DFT results

We ran vdW-DF-cx on Cu (-2.4% biaxial strain in the (001) plane) and found that its average DOS within approximately ±0.2 eV of the Fermi level is 0.285 states/eV per atom, its average band velocity magnitude at EF is 11.37 10⁵ m/s, its direction-averaged Drude plasma frequency is 9.306 eV, its Drude plasma frequency for light polarized in the basal plane is 9.284 eV, its Drude ħω_p (c-axis component) is 9.350 eV and its ρ0λ averaged over transport directions is 6.480 10⁻¹⁶ Ω m². As measured, unstrained Cu (Fm-3m) has a plasma energy of 9.3 eV (bulk, Drude parameter) and a plasma energy of 9.04 eV (unscreened Drude value).

When antifluorite Na₂O (-1% uniaxial strain along [001]) is calculated with PET-OMAD-S (machine-learned potential), the directionally averaged lattice thermal conductivity κL at 300 K is 7.070 W/(m·K), the lattice thermal conductivity κ⊥ (normal to c) at 300 K is 7.080 W/(m·K), the c-axis phonon thermal conductivity κph at T = 300 K is 7.048 W/(m·K) and the orientation-averaged phonon thermal conductivity at 300 K for isotopically pure material is 7.071 W/(m·K).

When InN (+4.5% biaxial strain in the (0001) plane, other dimensions held) is calculated with DFT (PBEsol), the energy difference ΔE with respect to the unstrained lattice is 54.91 meV per atom and the mean in-plane stress (negative in compression) is 11.80 GPa.

When Pt is calculated with PET-OMAD-S (machine-learned potential), the compression modulus is 264 GPa. Experiment gives it a bulk modulus of 276 GPa (fcc).